DFT results

Q: What does scalar-relativistic r2SCAN give for the Ti + Ir system (two neutral atoms in free space) (lowest electronic state found, spin-unrestricted)?
A: The expectation value of S² (0.7 Å apart) is 0.78, the expectation value of S² (0.8 Å apart) is 0.77, the expectation value of S² (0.9 Å apart) is 0.77, the expectation value of S² (1 Å apart) is 0.77, the expectation value of S² (1.1 Å apart) is 0.77 and the expectation value of S² (1.2 Å apart) is 0.77.

Task: estimate the scalar-relativistic r2SCAN result for the Cl + Xe system (two neutral atoms in free space) (lowest electronic state found, spin-unrestricted).
Answer: expectation value of S² (0.6 Å apart) 3.76, expectation value of S² (0.7 Å apart) 3.76, expectation value of S² (0.8 Å apart) 3.76, expectation value of S² (0.9 Å apart) 0.75, expectation value of S² (1 Å apart) 0.75 and expectation value of S² (1.1 Å apart) 0.75

Task: estimate the scalar-relativistic r2SCAN result for an isolated pair of neutral Se and Zr atoms (lowest electronic state found, spin-unrestricted).
Answer: expectation value of S² (0.7 Å apart) 0.00, expectation value of S² (0.8 Å apart) 0.00, expectation value of S² (0.9 Å apart) 0.00, expectation value of S² (1 Å apart) 0.00, expectation value of S² (1.1 Å apart) 2.00 and expectation value of S² (1.2 Å apart) 6.01

Task: estimate the scalar-relativistic r2SCAN result for an isolated pair of neutral Ca and Tl atoms (lowest electronic state found, spin-unrestricted).
Answer: expectation value of S² (2.2 Å apart) 3.76, expectation value of S² (2.4 Å apart) 3.76, expectation value of S² (2.6 Å apart) 3.76 and expectation value of S² (2.8 Å apart) 1.10

Task: estimate the scalar-relativistic r2SCAN result for the Be + C system (two neutral atoms in free space) (lowest electronic state found, spin-unrestricted).
Answer: expectation value of S² (0.6 Å apart) 0.00, expectation value of S² (0.7 Å apart) 0.00, expectation value of S² (0.8 Å apart) 0.00, expectation value of S² (0.9 Å apart) 0.00, expectation value of S² (1 Å apart) 0.00 and expectation value of S² (1.1 Å apart) 2.01

Q: What does scalar-relativistic r2SCAN give for the C + Xe system (two neutral atoms in free space) (lowest electronic state found, spin-unrestricted)?
A: The expectation value of S² (0.15 Å apart) is 0.00, the expectation value of S² (0.2 Å apart) is 0.00, the expectation value of S² (0.25 Å apart) is 0.00, the expectation value of S² (0.3 Å apart) is 0.00, the expectation value of S² (0.35 Å apart) is 0.00 and the expectation value of S² (0.4 Å apart) is 2.01.

Task: estimate the scalar-relativistic r2SCAN result for the Ba + La system (two neutral atoms in free space) (lowest electronic state found, spin-unrestricted).
Answer: expectation value of S² (0.35 Å apart) 3.76, expectation value of S² (0.4 Å apart) 3.75, expectation value of S² (0.45 Å apart) 0.75, expectation value of S² (0.5 Å apart) 0.75, expectation value of S² (0.6 Å apart) 0.75 and expectation value of S² (0.7 Å apart) 0.75

Task: estimate the scalar-relativistic r2SCAN result for the O + P system (two neutral atoms in free space) (lowest electronic state found, spin-unrestricted).
Answer: expectation value of S² (0.35 Å apart) 0.76, expectation value of S² (0.4 Å apart) 0.76, expectation value of S² (0.45 Å apart) 0.76, expectation value of S² (0.5 Å apart) 0.76, expectation value of S² (0.6 Å apart) 0.76 and expectation value of S² (0.7 Å apart) 3.75